Calculated properties

Within r²SCAN+rVV10, a Cl atom (bonded to 3 Ru of the surface; one of 2 alike) of reacted GaCl3 (split into ClGa (on Ru) and 2 × Cl (on Ru)) on (2×2)-O_hcp/Ru(0001) at θ_O = 0.25 (θ = 0.99 nm⁻²) (remark: other products may be lower) is found to have a min. Cl-Ru bond length (to surface) of 2.47 angstrom, a longest Cl–Ru bond length to the surface of 2.50 angstrom and a height relative to the topmost heavy atom of the surface before adsorption of 0.9 angstrom.